- GaPSe₂S₂(100) slab [C2, No. 5]: r²SCAN+rVV10 surface energy σ 0.5 J/m^2
- CuBe₂GaSe₄ [I-42m, No. 121]: HSE06 hybrid DFT computed band gap 2.8 eV
- CeHf3O8 [P1], (-111) surface: r2SCAN meta-GGA (remark: may be polar) surface energy σ 1.3 J/m^2
- NdCuOTe [P4/nmm], (102) surface: r²SCAN+rVV10 (remark: 4f levels left out) ionization potential (IP) 3.8 eV
- Sc2MnNi3 [P63/mmc]: DFT (PBEsol) average phonon-limited current spin polarization 8 %, max. current spin polarization P_max over all directions (e–ph scattering only) 10 %, abs(mean current spin polarization), e–ph scattering only 8 %, phonon-limited electrical resistivity at 300 K in the lowest-resistivity direction 22.04 uOhm cm
- AgCd₂InS₄ [Cm, No. 8]: r²SCAN+rVV10 net magnetic moment μ 0.0 μB per atom
- RuB4 [Pmmn]: r2SCAN meta-GGA phonon-limited electrical resistivity at 300 K in the lowest-resistivity direction 12.64 uOhm cm
- MnTi₂O₂(PO₄)₂ [P2₁/c, No. 14]: r²SCAN+U phonon mean free path at 50% cumulative lattice thermal conductivity at 300 K (BTE, r2SCAN+U) 25.7 nm, 4-phonon to total scattering rate ratio τ_4ph⁻¹/τ_tot⁻¹ for heat-carrying modes (phonon BTE, r2SCAN+U, 300 K) 8.9 %
- BaSrInSbO6 [F-43m], (100) surface: r2SCAN meta-GGA (remark: may be polar) surface energy σ 1.2 J/m^2
- ScAl3N4 [Amm2], temperature: 300: HSE06 hybrid DFT HSE06 lattice thermal conductivity κ_lat in the c direction at 300 K from the phonon Boltzmann equation 72.89 W m⁻¹ K⁻¹
- GeSb₃Se₆ [R3, No. 146]: r²SCAN+rVV10 density ρ 5.04 g/cm³, decomposition energy ΔE_d (compound minus competing phases) 117 meV per atom, cohesive energy E_c 3.03 eV/atom, density of states at the Fermi level 0.30 per eV per atom
- La₂Pt₃Ge [Pmm2, No. 25]: r²SCAN, with independent particles film k at 365 nm 2.36, optical constant n of the film at a wavelength of 365 nm 2.55